First-principles data

Ru (space group No. 194), (0001) cleavage through a layer of substitutional Ta on Ru sites, Ta coverage 3.95 atoms nm⁻² or 1 per 4 primitive 1×1 cells, no net cell charge, cleavage through a 2.13 Å interlayer gap | r²SCAN+rVV10 on r²SCAN geometries (remark: the same calculation in r2SCAN missed its lab check) | change in relaxed work of separation per Ta atom (bulk-to-surface segregation energy, negative if embrittling): -0.06 eV | relaxed (W_sep − W_sep,pure)/W_sep,pure: -0.6 %
pristine copper (110) substrate, C atom (in CO; bonded to O, and to Cu of the surface) of the adsorbed product of the step CoCp(CO)2 → Co(C5H5)(CO)* + CO*, surface coverage 0.93 nm⁻² | RPBE ΔSCF on r²SCAN+rVV10 geometries (remark: not checked against measurements; the product may have lower forms) | C 1s CLS (ref. C bonded to O and Co in gaseous Co(C5H5)(CO)2, work function of the adsorbate-free surface added): -2.34 eV
OH-terminated α-Al2O3(0001) with 15.3 bridging OH nm⁻², band of the bend of OH bonded to two Al (mixed with the bend of OH bonded to two Al and Hf; the lower in wavenumber of 2 such; one mode per cell) at the reacting site after the step O-H* + HfBr4 → O-HfBr3* + HBr, 1.4 nm² surface cell | r²SCAN+rVV10 (remark: the product may have lower forms) | proportion of the band due to the named motion: 63 %
near-interface regular oxygen atom, a-SiO2 on a-InGaZnO4, model no. 2, 2.9 Å into the amorphous SiO2 from interface 1, total charge +1, reaction: O-H → H on another O, sought towards the channel's middle | HSE06 + transition-state theory with a kT/h prefactor (remark: one path at one site in one model; only one step of a longer route, starting from an intermediate; not checked against measurements) | common logarithm of the forward rate coefficient in s⁻¹, with zero-point correction, at 125 °C: 4.6 | common logarithm of the forward rate coefficient in s⁻¹, with zero-point correction, at 400 °C: 8.2 | log10 kr (s⁻¹, ZPE-corrected, T = 125 °C): -10.3 | log10 kr (s⁻¹, ZPE-corrected, T = 400 °C): -0.6
TiN (space group No. 225), open step edge running parallel to [11-2] on Ti-terminated (111) terraces, monolayer-high unreconstructed step from the (153) vicinal surface, terrace width 4.5 Å, most stable edge termination in PBEsol for μ midway between the elemental limits, lowest-coordinated edge atom Ti (CN 3), N excess of 1 per step period over bulk plus terraces, for N with CN 5 (cutoff 2.53 Å) | PBEsol | outward displacement from the bulk position normal to the vicinal surface: 0.08 Å | mean bond-length relaxation (d − d_bulk)/d_bulk: -1.0 %
zinc-blende ZnS (space group No. 216), F_i, atoms exchanged with reservoirs of the pure elements | HSE06 (remark: a lower state may be missing; not checked against measurements) | midgap formation energy: -1.58 eV | lowest-formation-energy charge state at midgap: -1 e | formation energy at the VBM for charge state +1: -1.11 eV | formation energy at the VBM for charge state -1: 0.11 eV
MoBr4* → MoBr3* + Br* over Si-terminated tetragonal MoSi2(112) in the presence of 4.0 N(CH3)2 per nm², supercell area of 1.24 nm² | rev-vdW-DF2 (remark: this method missed its lab check on clean surfaces' barriers; an adsorbed state may be short-lived; the surface itself rearranges; the layer rearranges into a higher form than its reference, and a lower one may exist; the path may rise further; only an estimate, as no saddle converged) | energy barrier for the surface reaction from the adsorbed initial state: 0.85 eV
bare monoclinic HfO2 (-111) slab, band of the symmetric N-C stretch of CH3 bonded to N (the lower in wavenumber of 2 such; one mode per cell) at the reacting site after the step SiMe2(NMe2)2 → SiMe2(NMe2)* + NMe2*, 1.3 nm² surface cell | r²SCAN+rVV10 (remark: such values missed their lab check in r2SCAN+rVV10; the product may have lower forms) | harmonic frequency ω: 943 cm-1 | ω_harm (D in place of H): 823 cm-1